First-principles data

[LDA] monoclinic P21/c ZrO₂ co-doped with Zn (6.25%) and Mo (6.25%) on the cation sublattice, fully relaxed Zr₂₈Zn₂Mo₂O₆₄ supercell, one special quasi-random structure (remark: not checked against measurements): shortest pseudocubic lattice parameter = 5.065 Å, second-longest pseudocubic lattice parameter = 5.161 Å, pseudocubic long-axis length = 5.217 Å